C absorbed interstitially below the stepped Mo(321) surface, 1.8 C nm⁻², minimum-energy site for 2.15 Å ≤ depth ≤ 4.3 Å | rev-vdW-DF2 (remark: this method missed its lab check on pure metals) | C absorption energy relative to CH4(g) − 2 H2(g) (negative if exothermic) 2.22 eV | energy referenced to carbon adsorbed on the surface 1.23 eV
subsurface interstitial N under the Rh(100) surface, 1.7 N atoms/nm², most stable site 2.15 to 4.3 Å deep | BEEF-vdW on rescaled rev-vdW-DF2 geometries (remark: the same calculation in rev-vdW-DF2 missed its lab check on pure metals) | energy of absorption per N atom from NH3 gas with release of 3/2 H2 gas (negative if exothermic) 2.58 eV | energy referenced to nitrogen adsorbed on the surface 2.00 eV
subsurface interstitial O under the Al/Co-terminated CoAl(110) surface, 1.5 O atoms/nm², most stable site 2.15 to 4.3 Å deep | BEEF-vdW on rescaled rev-vdW-DF2 geometries (remark: the same calculation in rev-vdW-DF2 missed its lab check on pure metals) | ΔE_abs of O vs. gas-phase H2O − H2 (negative = exothermic) 2.27 eV | energy referenced to oxygen adsorbed on the surface 3.01 eV
H absorbed interstitially just beneath the IrAl(110) surface with Al/Ir termination, most stable subsurface site within 2.15 Å of the surface, 2.0 H per nm² | RPBE on rescaled rev-vdW-DF2 geometries (remark: the same calculation in rev-vdW-DF2 missed its lab check on pure metals) | incorporation energy of H with μ_H = ½ E(H2) (gas-phase molecule, negative if exothermic) 0.91 eV | energy referenced to hydrogen adsorbed on the surface 1.41 eV
subsurface N_i in Al3Ta(110) (Al termination), most stable subsurface site within 2.15 Å of the surface, 1.4 N per nm² | BEEF-vdW on rescaled rev-vdW-DF2 geometries (remark: the same calculation in rev-vdW-DF2 missed its lab check on pure metals) | energy of absorption per N atom from NH3 gas with release of 3/2 H2 gas (negative if exothermic) 1.29 eV | energy referenced to nitrogen adsorbed on the surface 1.21 eV
subsurface C interstitial in Ru(0001), most stable subsurface site within 2.15 Å of the surface, 1.7 C per nm² | BEEF-vdW on rescaled rev-vdW-DF2 geometries (remark: the same calculation in rev-vdW-DF2 missed its lab check on pure metals) | C absorption energy relative to CH4(g) − 2 H2(g) (negative if exothermic) 2.38 eV | energy referenced to carbon adsorbed on the surface 1.13 eV
Cl at a subsurface interstitial site of Si-terminated tetragonal MoSi2(112), most stable subsurface site within 2.15 Å of the surface, 1.2 Cl per nm² | RPBE on rescaled rev-vdW-DF2 geometries (remark: the same calculation in rev-vdW-DF2 missed its lab check on pure metals; a host atom moved far off its site; metastable, as a structure with a displaced host atom lies over 1 eV lower) | Cl absorption energy relative to gas-phase HCl − ½ H2 (negative = exothermic) 7.39 eV | energy referenced to chlorine adsorbed on the surface 8.64 eV
subsurface F_i in CoSi2(111) (Si termination), most stable subsurface site within 2.58 Å of the surface, 2.0 F per nm² | RPBE on rescaled rev-vdW-DF2 geometries (remark: the same calculation in rev-vdW-DF2 missed its lab check on pure metals; the thin clean slab is slightly more stable with its upper planes slid) | F absorption energy relative to gas-phase HF − ½ H2 (negative = exothermic) 2.80 eV | energy referenced to fluorine adsorbed on the surface 3.80 eV